1. gaseous V(NH2)3⁻, quartet, anion of: triamidovanadium: ωB97X-D3(BJ) center–ligand internuclear distance R(V–N) 1.984 Å, N–V–N valence angle 120 deg
2. gaseous V(NH2)4⁻, triplet, anion of: tetraamidovanadium: ωB97X-D3(BJ) center–ligand internuclear distance R(V–N) 1.970 Å, smallest angle subtended at vanadium by two bonded nitrogen atoms 100 deg, widest N–V–N angle 131 deg